Simulation summary

r2SCAN run on Au2CaSi2 (space group P4/nmm) finished: wavelength at the reflectance minimum = 520 nm, reflectance at the dip = 42 %
r2SCAN run on Al10Co2Y (space group Cmcm) finished: wavelength at the reflectance minimum = 440 nm, reflectance at the dip = 59 %
r2SCAN run on Sc4RhAu2Zn (space group R-3m) finished: wavelength at the reflectance minimum = 500 nm, reflectance at the dip = 33 %
r²SCAN+rVV10 run on As5La6Sb (space group C2/m) finished: wavelength at the reflectance minimum = 520 nm, reflectance at the dip = 31 %
r2SCAN run on Mg6NiAg5 (space group Immm) finished: wavelength at the reflectance minimum = 620 nm, reflectance at the dip = 67 %
r2SCAN run on Y3Mg2RhPt2Zn (space group Amm2) finished: wavelength at the reflectance minimum = 520 nm, reflectance at the dip = 44 %
r2SCAN run on AuLa4Pt3 (space group Pmm2) finished: wavelength at the reflectance minimum = 540 nm, reflectance at the dip = 37 %
r2SCAN run on Co2Fe6N (space group I4/mmm) finished: wavelength at the reflectance minimum = 410 nm, reflectance at the dip = 51 %
r2SCAN run on CaRh2YZn (space group Imm2) finished: wavelength at the reflectance minimum = 440 nm, reflectance at the dip = 44 %
r2SCAN run on AlNiScZn (space group F-43m) finished: wavelength at the reflectance minimum = 450 nm, reflectance at the dip = 39 %
r2SCAN run on PtSi2 (space group Cmce) finished: wavelength at the reflectance minimum = 480 nm, reflectance at the dip = 42 %
r2SCAN run on CaGe (space group Cmcm) finished: wavelength at the reflectance minimum = 390 nm, reflectance at the dip = 42 %
r2SCAN run on Au3SbSn2 (space group C2/c) finished: wavelength at the reflectance minimum = 390 nm, reflectance at the dip = 49 %
r2SCAN run on Cu4HfZr3 (space group Cm) finished: wavelength at the reflectance minimum = 410 nm, reflectance at the dip = 40 %
r2SCAN run on Ag3Al8Ca3 (space group Immm) finished: wavelength at the reflectance minimum = 600 nm, reflectance at the dip = 60 %
r2SCAN run on Y2InGa3 (space group Fmmm) finished: wavelength at the reflectance minimum = 400 nm, reflectance at the dip = 45 %
r2SCAN run on In4LaPd2Sr (space group Amm2) finished: wavelength at the reflectance minimum = 660 nm, reflectance at the dip = 52 %
r2SCAN run on Ca2Ir3AlSi4 (space group P-4m2) finished: wavelength at the reflectance minimum = 430 nm, reflectance at the dip = 38 %
r2SCAN run on Al2CrNiRh2Ti2 (space group P-4m2) finished: wavelength at the reflectance minimum = 460 nm, reflectance at the dip = 47 %
r2SCAN run on AlFe3Y2 (space group P6_3/mmc) finished: wavelength at the reflectance minimum = 470 nm, reflectance at the dip = 51 %
r2SCAN run on Ag4CaSr (space group Imm2) finished: wavelength at the reflectance minimum = 720 nm, reflectance at the dip = 63 %
r2SCAN run on Sc5CCl8 (space group C2/m) finished: wavelength at the reflectance minimum = 730 nm, reflectance at the dip = 19 %
r2SCAN run on AsMgNi (space group R-3m) finished: wavelength at the reflectance minimum = 520 nm, reflectance at the dip = 31 %
r2SCAN run on SrCu2SbAs (space group P4/nmm) finished: wavelength at the reflectance minimum = 590 nm, reflectance at the dip = 27 %
r2SCAN run on Au2CuSr2 (space group C2/m) finished: wavelength at the reflectance minimum = 460 nm, reflectance at the dip = 42 %
r²SCAN+U run on IrMnO4 (space group I4_1md) finished: wavelength at the reflectance minimum = 650 nm, reflectance at the dip = 22 %
r2SCAN run on AuCo3Sc4 (space group P4/mmm) finished: wavelength at the reflectance minimum = 570 nm, reflectance at the dip = 41 %
r²SCAN+rVV10 run on Se2TeY3 (space group P-3m1) finished: wavelength at the reflectance minimum = 430 nm, reflectance at the dip = 9 %
r2SCAN run on Fe5Ge (space group P-3m1) finished: wavelength at the reflectance minimum = 420 nm, reflectance at the dip = 47 %
r2SCAN run on Al3CoZr (space group Pnma) finished: wavelength at the reflectance minimum = 570 nm, reflectance at the dip = 44 %
r2SCAN run on CrGeMo2 (space group P4_2/mmc) finished: wavelength at the reflectance minimum = 430 nm, reflectance at the dip = 53 %
r2SCAN run on Sc2CoIr (space group P4/mmm) finished: wavelength at the reflectance minimum = 530 nm, reflectance at the dip = 41 %